PBEsol+D3(BJ) gives KOTl [C2/m, monoclinic] (remark: doubtful: it includes the strain energy of another functional's geometry) an energy of formation of -1.10 eV per atom.

HSE06 gives an Al3IrMg2(10-10) slab [P63/mmc, hexagonal] (13.6 Å thin film) a work function of 3.78 eV.